Computed values

GeO8Ti3 [P-4m2] (element: O, temperature: 1200, vacancies: 2) was studied in PET-MAD corrected by r²SCAN+U, by classical dynamics, where its log₁₀ D_tr of O (or upper bound) at 1200 K for a vacancy fraction of 2% on its sublattice (classical MD, DFT-corrected potential) equals -7.52 cm²/s, its base-10 logarithm of the partial ionic conductivity of oxygen at 1200 K with 2% of O sites unoccupied (value or upper bound) equals -1.57 log₁₀ of S/cm and its O diffusion activation energy E_a (2% of O sites vacant, MD with a DFT-corrected MLIP) equals 0.66 eV.

Within PET-MAD corrected by r²SCAN+U, by classical dynamics, BaMgO2 [P3121] (element: O, temperature: 1200, vacancies: 2) (remark: an upper limit) is found to have a log₁₀ D_tr of O (or upper bound) at 1200 K for a vacancy fraction of 2% on its sublattice (classical MD, DFT-corrected potential) of -8.00 cm²/s and a base-10 logarithm of the partial ionic conductivity of oxygen at 1200 K with 2% of O sites unoccupied (value or upper bound) of -2.67 log₁₀ of S/cm.

Bi5La3O12 [C2/m] (element: O, temperature: 1200, vacancies: 2) was studied in PET-MAD corrected by r²SCAN, by classical dynamics, where its log₁₀ D_tr of O (or upper bound) at 1200 K for a vacancy fraction of 2% on its sublattice (classical MD, DFT-corrected potential) equals -5.45 cm²/s, its log₁₀ O-ion conductivity (or upper bound) at 1200 K with 2% O vacancies from MD with a DFT-corrected potential equals 0.04 S/cm and its O diffusion activation energy E_a (2% of O sites vacant, MD with a DFT-corrected MLIP) equals 0.66 eV.

Bi2Mg5NiO9 [Aem2] (element: O, temperature: 1200, vacancies: 2) was studied in PET-OMat corrected by r²SCAN+U, by classical dynamics, where its log₁₀ D_tr of O (or upper bound) at 1200 K for a vacancy fraction of 2% on its sublattice (classical MD, DFT-corrected potential) equals -5.59 cm²/s, its base-10 logarithm of the partial ionic conductivity of oxygen at 1200 K with 2% of O sites unoccupied (value or upper bound) equals -0.29 log₁₀ of S/cm and its O diffusion activation energy E_a (2% of O sites vacant, MD with a DFT-corrected MLIP) equals 0.39 eV.

La4Zn3O9 [Pnma] (element: O, temperature: 1200, vacancies: 2) was studied in PET-MAD corrected by r²SCAN+U, by classical dynamics, where its log₁₀ D_tr of O (or upper bound) at 1200 K for a vacancy fraction of 2% on its sublattice (classical MD, DFT-corrected potential) equals -6.46 cm²/s and its base-10 logarithm of the partial ionic conductivity of oxygen at 1200 K with 2% of O sites unoccupied (value or upper bound) equals -0.52 log₁₀ of S/cm.

CuMg9O10 [C2/m] was studied in PET-OMat corrected by r²SCAN+U, by classical dynamics (remark: an upper limit), where its log₁₀ D_tr of O (or upper bound) at 1200 K for a vacancy fraction of 2% on its sublattice (classical MD, DFT-corrected potential) equals -8.43 cm²/s and its base-10 logarithm of the partial ionic conductivity of oxygen at 1200 K with 2% of O sites unoccupied (value or upper bound) equals -2.94 log₁₀ of S/cm.

Within PET-MAD corrected by r²SCAN, by classical dynamics, Y3Bi13O24 [R3] (element: O, temperature: 1200, vacancies: 2) is found to have a log₁₀ D_tr of O (or upper bound) at 1200 K for a vacancy fraction of 2% on its sublattice (classical MD, DFT-corrected potential) of -5.28 cm²/s, a base-10 logarithm of the partial ionic conductivity of oxygen at 1200 K with 2% of O sites unoccupied (value or upper bound) of 0.12 log₁₀ of S/cm and an O diffusion activation energy E_a (2% of O sites vacant, MD with a DFT-corrected MLIP) of 0.52 eV.

BiLaO3 [P4/nmm] (element: O, temperature: 1200, vacancies: 2) was studied in PET-MAD corrected by r²SCAN+U, by classical dynamics, where its log₁₀ D_tr of O (or upper bound) at 1200 K for a vacancy fraction of 2% on its sublattice (classical MD, DFT-corrected potential) equals -5.22 cm²/s, its base-10 logarithm of the partial ionic conductivity of oxygen at 1200 K with 2% of O sites unoccupied (value or upper bound) equals 0.19 log₁₀ of S/cm and its O diffusion activation energy E_a (2% of O sites vacant, MD with a DFT-corrected MLIP) equals 0.49 eV.

Within PET-MAD corrected by r²SCAN, by classical dynamics, hexagonal GaO3Y [P63cm] (element: O, temperature: 1200, vacancies: 2) is found to have a log₁₀ D_tr of O (or upper bound) at 1200 K for a vacancy fraction of 2% on its sublattice (classical MD, DFT-corrected potential) of -7.81 cm²/s, a base-10 logarithm of the partial ionic conductivity of oxygen at 1200 K with 2% of O sites unoccupied (value or upper bound) of -2.26 log₁₀ of S/cm and an O diffusion activation energy E_a (2% of O sites vacant, MD with a DFT-corrected MLIP) of 1.34 eV.

Within PET-MAD corrected by r²SCAN, by classical dynamics, YBi3O6 [R3c] (element: O, temperature: 1200, vacancies: 2) is found to have a log₁₀ D_tr of O (or upper bound) at 1200 K for a vacancy fraction of 2% on its sublattice (classical MD, DFT-corrected potential) of -5.41 cm²/s, a base-10 logarithm of the partial ionic conductivity of oxygen at 1200 K with 2% of O sites unoccupied (value or upper bound) of -0.03 log₁₀ of S/cm and an O diffusion activation energy E_a (2% of O sites vacant, MD with a DFT-corrected MLIP) of 0.68 eV.

brannerite CeO6Ti2 (element: O, temperature: 1200, vacancies: 2) was studied in PET-OMat corrected by r²SCAN+U, by classical dynamics, where its log₁₀ D_tr of O (or upper bound) at 1200 K for a vacancy fraction of 2% on its sublattice (classical MD, DFT-corrected potential) equals -7.13 cm²/s, its base-10 logarithm of the partial ionic conductivity of oxygen at 1200 K with 2% of O sites unoccupied (value or upper bound) equals -1.43 log₁₀ of S/cm and its O diffusion activation energy E_a (2% of O sites vacant, MD with a DFT-corrected MLIP) equals 0.62 eV.

Within PET-MAD corrected by r²SCAN+U, by classical dynamics, La2MgO6Si [R-3] (element: O, temperature: 1200, vacancies: 2) is found to have a log₁₀ D_tr of O (or upper bound) at 1200 K for a vacancy fraction of 2% on its sublattice (classical MD, DFT-corrected potential) of -7.14 cm²/s, a base-10 logarithm of the partial ionic conductivity of oxygen at 1200 K with 2% of O sites unoccupied (value or upper bound) of -1.66 log₁₀ of S/cm and an O diffusion activation energy E_a (2% of O sites vacant, MD with a DFT-corrected MLIP) of 0.73 eV.